Simulation summary

[r²SCAN+rVV10] Hg2Cd2ZnTe5 in I-4m2: density = 6.63 g/cm³, energy above competing phases = 11 meV/atom, cohesive energy = 2.20 eV/atom